According to HISS, the Ti_Sc defect (site 1 of 3) in scandium gallium aluminum nitride (Sc3GaAl4N8) (Cm, monoclinic) (1 out of 6) has a computed gap between filled and empty levels of 2.922 eV, a net spin moment of the cell of 1 μB and a largest spin moment on one atom of 0.744 μB.
At the PBEsol level, Ga substituting for Cd in Cd2ZnO3 (Imm2) (1 in 10) shows a computed gap between filled and empty levels of 0.000 eV.
According to HSE06, the Cd_Al defect in InAlPAs (P-4m2, tetragonal) (6.25% Cd doping) has a computed gap between filled and empty levels of 0.000 eV.
According to r2SCAN, the Va_In^0 defect (site 3 of 4) in In7NP6 (Imm2, orthorhombic) (28-atom host supercell) (remark: doubtful: the moment doesn't fit the electron count, so bands are partly filled on this k-mesh) has a computed gap between filled and empty levels of 0.000 eV.
At the PBEsol level, the Si_Sb defect (next to 4 Ga) in InGaPSb (P-4m2, tetragonal) (1 out of 8) shows a computed gap between filled and empty levels of 0.000 eV.
According to r2SCAN, titanium palladium sulfide (Ti4PdS8) (I-4m2, tetragonal) has a computed gap between filled and empty levels of 0.000 eV.
At the optB88-vdW level, the Al_In^0 defect (next to 2 N and 2 P) in In2Al2N3P (Pm, monoclinic) (-2.4% biaxial epitaxial strain on (001) (ordered-phase indexing), 32-atom simulation cell) shows a computed gap between filled and empty levels of 0.000 eV.
According to BLYP, MoCoGa intermetallic (F-43m, cubic) has a computed gap between filled and empty levels of 0.000 eV.